Simulation summary

Within LDA, YSi₂TaO₈ (I4̄m2) is found to have a ΔEf of -3.4 eV/atom.
CaC₂ (P4₂/mnm) was studied in LDA, where its ΔEf equals 0.2 eV/atom. As measured, CaC2 (C11, I4/mmm) has a formation enthalpy of -59.8 kJ/mol, or -0.207 eV/atom (298 K).
Nb2Pt (I4/mcm) was studied in SevenNet-0 (machine-learned potential), where its ΔEf equals -0.4 eV/atom.
Within PBEsol, Mo₂N (R3̄m) is found to have a ΔEf of -0.4 eV/atom. Experimentally, Mo2N (phase not stated) has a formation enthalpy of -19.5 kcal/mol (298.15 K, combustion calorimetry).
Within SCAN+rVV10, MgSe2 (C2/m) is found to have a ΔEf of -0.9 eV/atom.
Within PET-OMat-S (machine-learned potential), ZnAgAl2 (P4/mmm) is found to have a ΔEf of 0.0 eV/atom.
Within PBEsol+D3, KGeSb (P63mc) is found to have a ΔEf of -0.3 eV/atom.
Na2ZnSiS2Se2 (Fmm2) was studied in r²SCAN, where its ΔEf equals -1.0 eV/atom.
Within HSE06, WNbSi4 (P4/nmm) is found to have a ΔEf of -0.4 eV/atom.
Within LDA, NbNiRhAl₃ (I4/mmm) is found to have a ΔEf of -0.7 eV/atom.
NbMoRuPt (Pmmm) was studied in LDA (remark: doubtful: it includes the strain energy of another functional's geometry), where its ΔEf equals -0.3 eV/atom.
Ba₂CaSnTe₄ (P2/m) was studied in PBEsol, where its ΔEf equals -1.3 eV/atom.
TaNbGe (I4mm) was studied in WC (remark: doubtful: it includes the strain energy of another functional's geometry), where its ΔEf equals -0.2 eV/atom.
CrCo₂ (Immm) was studied in PBEsol, where its ΔEf equals 0.0 eV/atom.
Within PBEsol+D3, ordered CsLiCdSe₁.₅S₀.₅ (C2) (remark: doubtful: it includes the strain energy of another functional's geometry) is found to have a ΔEf of -1.1 eV/atom.
ordered Hg₀.₇₅Zn₀.₂₅S₀.₂₅Te₀.₇₅ (Amm2) was studied in HSE06, where its ΔEf equals -0.3 eV/atom.
Within PET-OMat-S (machine-learned potential), BSiAsN4 (R3) is found to have a ΔEf of -0.5 eV/atom.
Within mBEEF, CuAu-type CuGaTe₂ is found to have a ΔEf of -0.3 eV/atom. In experiments on CuGaTe2 (I-42d), the formation enthalpy is -168.2 kJ/mol, or -0.4358 eV/atom.
Na2Hg2TeSe (C2/m) was studied in HSE06 (remark: doubtful: it relaxed to a cell whose proportions differ from the given one's by over 8%), where its ΔEf equals -0.6 eV/atom.
Ca₅Au₂O₈ (I4/mmm) was studied in PBEsol, where its ΔEf equals -2.1 eV/atom.
NaAlP2SeS5 (P1) was studied in r²SCAN+D3(BJ), where its ΔEf equals -0.8 eV/atom.
K2TiRuF6 (Fm-3m) was studied in OFR2 (remark: doubtful), where its ΔEf equals -2.3 eV/atom.
Within r²SCAN, ScCu₄In (F4̄3m) is found to have a ΔEf of -0.3 eV/atom.
Within PBEsol, ordered Sn₀.₁₂₅Ge₀.₂₅Si₀.₆₂₅ (P3m1) is found to have a ΔEf of 0.1 eV/atom.